scalar-relativistic PBE0 run on isolated neutral Ti–Pb diatomic system, lowest electronic state found, relative to the separate atoms (remark: not checked against measurements) finished: interaction energy at a separation of 0.3 Å = 10098.4 eV, interaction energy at a separation of 0.35 Å = 6761.3 eV, interaction energy at a separation of 0.4 Å = 4634.8 eV, interaction energy at a separation of 0.45 Å = 3278.5 eV, interaction energy at a separation of 0.5 Å = 2389.9 eV, interaction energy at a separation of 0.6 Å = 1336.1 eV
scalar-relativistic LDA run on isolated neutral C–Hg diatomic system, lowest electronic state found, relative to the separate atoms (remark: not checked against measurements) finished: interaction energy at a separation of 0.5 Å = 768.0 eV, interaction energy at a separation of 0.6 Å = 430.9 eV, interaction energy at a separation of 0.7 Å = 246.2 eV, interaction energy at a separation of 0.8 Å = 144.0 eV, interaction energy at a separation of 0.9 Å = 86.36 eV, interaction energy at a separation of 1 Å = 52.56 eV
scalar-relativistic Hartree-Fock run on isolated neutral Re–Hg diatomic system, lowest electronic state found, relative to the separate atoms (remark: not checked against measurements) finished: interaction energy at a separation of 0.45 Å = 7886.1 eV, interaction energy at a separation of 0.5 Å = 5495.9 eV, interaction energy at a separation of 0.6 Å = 2820.9 eV, interaction energy at a separation of 0.7 Å = 1566.6 eV, interaction energy at a separation of 0.8 Å = 909.5 eV, interaction energy at a separation of 0.9 Å = 545.7 eV
scalar-relativistic r2SCAN run on isolated neutral Sb–Ba diatomic system, lowest electronic state found, relative to the separate atoms (remark: not checked against measurements) finished: interaction energy at a separation of 2.4 Å = -0.263 eV, interaction energy at a separation of 2.6 Å = -1.388 eV
scalar-relativistic r2SCAN run on isolated neutral Sr–Pt diatomic system, lowest electronic state found, relative to the separate atoms (remark: not checked against measurements) finished: interaction energy at a separation of 0.8 Å = 640.1 eV, interaction energy at a separation of 0.9 Å = 387.8 eV, interaction energy at a separation of 1 Å = 237.1 eV
scalar-relativistic Hartree-Fock run on isolated neutral As–W diatomic system, lowest electronic state found, relative to the separate atoms (remark: not checked against measurements) finished: interaction energy at a separation of 0.8 Å = 492.1 eV, interaction energy at a separation of 0.9 Å = 303.5 eV
scalar-relativistic r2SCAN run on an isolated pair of neutral Ca and Tc atoms, lowest electronic state found, relative to the separate atoms (remark: not checked against measurements; r2SCAN's free Tc atom has a configuration that isn't the lowest in CCSD(T)) finished: interaction energy at a separation of 0.9 Å = 182.7 eV, interaction energy at a separation of 1 Å = 112.8 eV, interaction energy at a separation of 1.1 Å = 71.02 eV, interaction energy at a separation of 1.2 Å = 44.91 eV, interaction energy at a separation of 1.3 Å = 27.70 eV, interaction energy at a separation of 1.4 Å = 16.59 eV
scalar-relativistic ωB97M-V run on isolated neutral C–La diatomic system, lowest electronic state found, relative to the separate atoms (remark: not checked against measurements) finished: interaction energy at a separation of 0.15 Å = 10992.0 eV, interaction energy at a separation of 0.2 Å = 6299.5 eV, interaction energy at a separation of 0.25 Å = 3881.7 eV, interaction energy at a separation of 0.3 Å = 2554.5 eV, interaction energy at a separation of 0.35 Å = 1776.3 eV, interaction energy at a separation of 0.4 Å = 1277.3 eV
scalar-relativistic MP2 run on isolated neutral N–Tl diatomic system, lowest electronic state found, relative to the separate atoms (remark: not checked against measurements) finished: interaction energy at a separation of 0.2 Å = 8914.5 eV, interaction energy at a separation of 0.25 Å = 5544.0 eV, interaction energy at a separation of 0.3 Å = 3611.1 eV, interaction energy at a separation of 0.35 Å = 2432.4 eV, interaction energy at a separation of 0.4 Å = 1702.2 eV, interaction energy at a separation of 0.45 Å = 1228.5 eV
scalar-relativistic PBE0 run on isolated neutral Cl–Xe diatomic system, lowest electronic state found, relative to the separate atoms (remark: not checked against measurements) finished: interaction energy at a separation of 1.2 Å = 84.22 eV, interaction energy at a separation of 1.3 Å = 57.32 eV, interaction energy at a separation of 1.4 Å = 38.98 eV, interaction energy at a separation of 1.5 Å = 26.68 eV, interaction energy at a separation of 1.6 Å = 18.43 eV, interaction energy at a separation of 1.8 Å = 8.757 eV
scalar-relativistic r2SCAN run on isolated neutral Be–As diatomic system, lowest electronic state found, relative to the separate atoms (remark: not checked against measurements) finished: interaction energy at a separation of 1.4 Å = 4.740 eV, interaction energy at a separation of 1.5 Å = 2.242 eV, interaction energy at a separation of 1.6 Å = 0.606 eV, interaction energy at a separation of 1.8 Å = -0.982 eV, interaction energy at a separation of 2 Å = -1.439 eV
scalar-relativistic CCSD(T) run on system of two uncharged N atoms in free space, lowest electronic state found, relative to the separate atoms (remark: not checked against measurements) finished: interaction energy at a separation of 0.05 Å = 10183.5 eV, interaction energy at a separation of 0.07 Å = 6527.0 eV, interaction energy at a separation of 0.1 Å = 3924.9 eV, interaction energy at a separation of 0.125 Å = 2771.0 eV, interaction energy at a separation of 0.15 Å = 2036.6 eV, interaction energy at a separation of 0.2 Å = 1193.9 eV
scalar-relativistic LDA run on isolated neutral Rh–Re diatomic system, lowest electronic state found, relative to the separate atoms (remark: not checked against measurements; lacks spin-orbit coupling, which matters here) finished: interaction energy at a separation of 1.1 Å = 136.5 eV, interaction energy at a separation of 1.2 Å = 80.43 eV, interaction energy at a separation of 1.3 Å = 45.90 eV, interaction energy at a separation of 1.4 Å = 24.75 eV, interaction energy at a separation of 1.5 Å = 11.93 eV, interaction energy at a separation of 1.6 Å = 4.291 eV
scalar-relativistic MP2 run on isolated neutral Si–Rb diatomic system, lowest electronic state found, relative to the separate atoms (remark: not checked against measurements) finished: interaction energy at a separation of 0.7 Å = 365.3 eV, interaction energy at a separation of 0.8 Å = 237.5 eV, interaction energy at a separation of 0.9 Å = 162.2 eV, interaction energy at a separation of 1 Å = 112.8 eV, interaction energy at a separation of 1.1 Å = 77.60 eV, interaction energy at a separation of 1.2 Å = 53.01 eV
scalar-relativistic r2SCAN run on an isolated pair of neutral N and Ca atoms, lowest electronic state found, relative to the separate atoms (remark: not checked against measurements) finished: interaction energy at a separation of 1.5 Å = 0.008 eV, interaction energy at a separation of 1.6 Å = -1.010 eV, interaction energy at a separation of 1.8 Å = -1.808 eV
scalar-relativistic LDA run on an isolated pair of neutral He and La atoms, lowest electronic state found, relative to the separate atoms (remark: not checked against measurements) finished: interaction energy at a separation of 0.1 Å = 7561.5 eV, interaction energy at a separation of 0.125 Å = 5241.3 eV, interaction energy at a separation of 0.15 Å = 3840.9 eV, interaction energy at a separation of 0.2 Å = 2276.9 eV, interaction energy at a separation of 0.25 Å = 1443.2 eV, interaction energy at a separation of 0.3 Å = 959.2 eV
scalar-relativistic Hartree-Fock run on an isolated pair of neutral Tc and Ag atoms, lowest electronic state found, relative to the separate atoms (remark: not checked against measurements) finished: interaction energy at a separation of 1.4 Å = 41.06 eV, interaction energy at a separation of 1.5 Å = 28.35 eV, interaction energy at a separation of 1.6 Å = 19.98 eV, interaction energy at a separation of 1.8 Å = 9.102 eV, interaction energy at a separation of 2 Å = 4.021 eV, interaction energy at a separation of 2.2 Å = 1.560 eV
scalar-relativistic PBE0 run on isolated neutral Na–I diatomic system, lowest electronic state found, relative to the separate atoms (remark: not checked against measurements) finished: interaction energy at a separation of 0.5 Å = 1122.1 eV, interaction energy at a separation of 0.6 Å = 655.7 eV, interaction energy at a separation of 0.7 Å = 409.0 eV, interaction energy at a separation of 0.8 Å = 255.1 eV, interaction energy at a separation of 0.9 Å = 158.4 eV, interaction energy at a separation of 1 Å = 100.2 eV
scalar-relativistic r2SCAN run on isolated neutral Rb–Ru diatomic system, lowest electronic state found, relative to the separate atoms (remark: not checked against measurements) finished: interaction energy at a separation of 0.7 Å = 795.7 eV, interaction energy at a separation of 0.8 Å = 493.8 eV, interaction energy at a separation of 0.9 Å = 306.8 eV, interaction energy at a separation of 1 Å = 190.5 eV, interaction energy at a separation of 1.1 Å = 119.8 eV, interaction energy at a separation of 1.2 Å = 75.93 eV
scalar-relativistic ωB97M-V run on isolated neutral V–Cu diatomic system, lowest electronic state found, relative to the separate atoms (remark: not checked against measurements) finished: interaction energy at a separation of 0.2 Å = 12067.1 eV, interaction energy at a separation of 0.25 Å = 7316.3 eV, interaction energy at a separation of 0.3 Å = 4712.0 eV, interaction energy at a separation of 0.35 Å = 3206.1 eV, interaction energy at a separation of 0.4 Å = 2282.1 eV, interaction energy at a separation of 0.45 Å = 1616.7 eV
scalar-relativistic r2SCAN run on isolated neutral Sr–Nb diatomic system, lowest electronic state found, relative to the separate atoms (remark: not checked against measurements) finished: interaction energy at a separation of 2.2 Å = 0.460 eV, interaction energy at a separation of 2.4 Å = -0.520 eV, interaction energy at a separation of 2.6 Å = -1.004 eV
scalar-relativistic ωB97M-V run on an isolated pair of neutral Ca and Cu atoms, lowest electronic state found, relative to the separate atoms (remark: not checked against measurements) finished: interaction energy at a separation of 1.1 Å = 47.02 eV, interaction energy at a separation of 1.2 Å = 30.04 eV, interaction energy at a separation of 1.3 Å = 19.30 eV, interaction energy at a separation of 1.4 Å = 12.56 eV, interaction energy at a separation of 1.5 Å = 8.255 eV, interaction energy at a separation of 1.6 Å = 5.408 eV
scalar-relativistic PBE0 run on isolated neutral He–V diatomic system, lowest electronic state found, relative to the separate atoms (remark: not checked against measurements) finished: interaction energy at a separation of 2 Å = 0.194 eV, interaction energy at a separation of 2.2 Å = 0.141 eV, interaction energy at a separation of 2.4 Å = 0.106 eV
scalar-relativistic CCSD(T) run on isolated neutral Mn–Ru diatomic system, lowest electronic state found, relative to the separate atoms (remark: not checked against measurements) finished: interaction energy at a separation of 1.6 Å = 2.710 eV, interaction energy at a separation of 1.8 Å = 0.617 eV, interaction energy at a separation of 2 Å = -0.586 eV
scalar-relativistic r2SCAN run on isolated neutral Mn–Ba diatomic system, lowest electronic state found, relative to the separate atoms (remark: not checked against measurements) finished: interaction energy at a separation of 2.2 Å = 0.185 eV, interaction energy at a separation of 2.4 Å = -0.276 eV, interaction energy at a separation of 2.6 Å = -0.500 eV
scalar-relativistic PBE0 run on an isolated pair of neutral S and La atoms, lowest electronic state found, relative to the separate atoms (remark: not checked against measurements) finished: interaction energy at a separation of 0.25 Å = 9314.4 eV, interaction energy at a separation of 0.3 Å = 6143.0 eV, interaction energy at a separation of 0.35 Å = 4128.8 eV, interaction energy at a separation of 0.4 Å = 2887.7 eV, interaction energy at a separation of 0.45 Å = 2095.0 eV, interaction energy at a separation of 0.5 Å = 1565.4 eV
scalar-relativistic r2SCAN run on isolated neutral P–Re diatomic system, lowest electronic state found, relative to the separate atoms (remark: not checked against measurements) finished: interaction energy at a separation of 0.25 Å = 10424.5 eV, interaction energy at a separation of 0.3 Å = 6644.1 eV, interaction energy at a separation of 0.35 Å = 4449.9 eV, interaction energy at a separation of 0.4 Å = 3091.1 eV, interaction energy at a separation of 0.45 Å = 2189.0 eV, interaction energy at a separation of 0.5 Å = 1574.0 eV
scalar-relativistic PBE0 run on isolated neutral Al–Zn diatomic system, lowest electronic state found, relative to the separate atoms (remark: not checked against measurements) finished: interaction energy at a separation of 1.1 Å = 39.09 eV, interaction energy at a separation of 1.2 Å = 26.41 eV, interaction energy at a separation of 1.3 Å = 18.27 eV, interaction energy at a separation of 1.4 Å = 12.81 eV, interaction energy at a separation of 1.5 Å = 9.035 eV, interaction energy at a separation of 1.6 Å = 6.287 eV
scalar-relativistic Hartree-Fock run on an isolated pair of neutral Ti and Ag atoms, lowest electronic state found, relative to the separate atoms (remark: not checked against measurements) finished: interaction energy at a separation of 1.2 Å = 56.25 eV, interaction energy at a separation of 1.3 Å = 37.93 eV, interaction energy at a separation of 1.4 Å = 25.77 eV, interaction energy at a separation of 1.5 Å = 17.82 eV, interaction energy at a separation of 1.6 Å = 12.58 eV, interaction energy at a separation of 1.8 Å = 6.093 eV
scalar-relativistic CCSD(T) run on isolated neutral H–Li diatomic system, lowest electronic state found, relative to the separate atoms (remark: not checked against measurements; less sure, as one determinant describes the pair poorly) finished: interaction energy at a separation of 0.25 Å = 64.61 eV, interaction energy at a separation of 0.3 Å = 47.44 eV, interaction energy at a separation of 0.35 Å = 36.49 eV, interaction energy at a separation of 0.4 Å = 28.88 eV, interaction energy at a separation of 0.45 Å = 23.14 eV
scalar-relativistic Hartree-Fock run on an isolated pair of neutral Li and Lu atoms, lowest electronic state found, relative to the separate atoms (remark: not checked against measurements) finished: interaction energy at a separation of 0.125 Å = 9023.0 eV, interaction energy at a separation of 0.15 Å = 6458.3 eV, interaction energy at a separation of 0.2 Å = 3579.3 eV, interaction energy at a separation of 0.25 Å = 2158.9 eV, interaction energy at a separation of 0.3 Å = 1398.6 eV, interaction energy at a separation of 0.35 Å = 953.6 eV
scalar-relativistic PBE0 run on an isolated pair of neutral Te and Re atoms, lowest electronic state found, relative to the separate atoms (remark: not checked against measurements; lacks spin-orbit coupling, which matters here) finished: interaction energy at a separation of 1.1 Å = 198.9 eV, interaction energy at a separation of 1.2 Å = 130.1 eV, interaction energy at a separation of 1.3 Å = 85.83 eV, interaction energy at a separation of 1.4 Å = 56.48 eV, interaction energy at a separation of 1.5 Å = 36.52 eV, interaction energy at a separation of 1.6 Å = 22.73 eV